{"formula": "Ga8Si3GeO4", "sg": "C2, monoclinic", "case": "biaxially strained by -1.5% in the (100) plane", "xc": "PET-MAD-S 1.6 (machine-learned potential)", "strain-induced change in total energy [meV/atom]": 4.020, "mean in-plane stress σ∥ (positive = tensile) [GPa]": -2.509}
{"formula": "AgLiNaF6", "sg": "P-31c, trigonal", "xc": "SevenNet-l3i5 (machine-learned potential)", "volume [Å^3/atom]": 14}